1. RuCl2(CO)3 adsorbed on aluminum-terminated RuAl(100) after deposition of 14.9 at./nm² of aluminum, slab cell with a surface area of 1.61 nm²: rev-vdW-DF2 (remark: the surface itself rearranges; it may split as it lands; the layer is metastable) largest Ru-Cl bond length inside the adsorbate 2.83 Å